Calculated properties

Calculations on K₃Au₄ (R3̄m) (compare: mixture) with DFT-LDA yield a volume in the local-density approximation of 27.43 Å³/atom and a LDA formation energy of -0.258 eV/atom.